Simulation summary

According to MACE-MPA-0 (machine-learned potential), ZrWN2 (space group P-3m1) (remark: without LO-TO splitting) has a highest zone-center phonon frequency of 450 cm-1.